Calculated properties

With MACE-MPA-0 (machine-learned potential), we obtain for the (100) Co₂PtNi₈ surface (C2/m, no. 12) (12.3 Å film) a surface energy of 2.88 J/m². Calculations on the Oᵢ⁰ defect in Sr₂TiGaO₆ (Fm3̄m, no. 225) (30-atom cell, from the pure elements) with PBEsol yield a formation energy of 1.16 eV. With TASK, we obtain for Zr₂Pt₂GaSb (I4̄2d, no. 122) a calculated band gap of 1.41 eV. Calculations on the (001) V₄Al₅ surface (I4/mmm, no. 139) (5.3 Å film) with r2SCAN yield a surface energy of 1.94 J/m². Calculations on the Pb_In defect (site 2 of 2) in Sc₁₂ZnIn₃ (P4/mmm, no. 123) (1 in 6) with optB88-vdW yield a density of states within about 0.4 eV of the Fermi level of 1.456 states/eV per atom. With HISS, we obtain for a film with its surfaces parallel to the (010) planes of Mg₂BN₂Br (about 10 Å thick, with Al for the outermost B) a calculated band gap of 3.43 eV. Calculations on a neutral H interstitial in Sn2Ge2SSe7 (Pm) (24-atom cell, from the pure elements) with HSE06+D3(BJ) (remark: doubtful: it includes the strain energy of another functional's geometry) yield a formation energy of 0.15 eV. Calculations on a neutral Co-on-Zn antisite in Mg2CoZn3 (R-3m) (24-atom cell) with r2SCAN yield a mean outward shift of the defect site's first shell of neighbours of -0.054 Å and a largest shift of a host atom of 0.086 Å. With TM, we obtain for the Cd_Sc defect in Sc₂C (P3̄m1, no. 164) (1 in 18) (remark: doubtful: it includes the strain energy of another functional's geometry) a substitution energy of 1.38 eV. Calculations on the (112̄0) WAlN₂ surface (P3m1, no. 156) (7.5 Å film) with PBEsol yield a work function of 3.83 eV. Calculations on the Va_V⁰ defect (site 2 of 5) in V₁₂MnAl₃ (Pmmm, no. 47) (32-atom cell) with LDA yield a density of states within about 0.4 eV of the Fermi level of 1.114 states/eV per atom. Calculations on the (110) LaAuCuGa₂ surface (P4/nmm, no. 129) (8.7 Å film) with HSE06 yield a work function of 3.89 eV.